Computed values

Within PBEsol, the band of the O-H stretch of weakly hydrogen-bonded OH bonded to Si (3 modes per cell) at the reacting site after the step O-SiMe3* + SiCl4 → O-SiCl3* + SiMe3Cl (earlier: SiMe3(NMe2) binds at O-H and loses NMe2 as HNMe2) on α-cristobalite SiO2(101) with 4.9 single silanols per nm² (1.6 nm² cell) (remark: not checked against measurements; the product may have lower forms; rough, from few k-points) is found to have a sum of the two in-plane components of the infrared intensity per cell of 1500 km/mol.

the dissociation of adsorbed CH3OH into adsorbed CH3O and H on CO-precovered Mo(110) (7.1 CO per nm²) (1.12 nm² cell) was studied in RPBE//rev-vdW-DF2 (remark: the barrier may be too high, as the path starts above the reactants' lowest state; any barrier to entering the layer is left out), where its TS energy vs. gas-phase reactant equals 0.17 eV.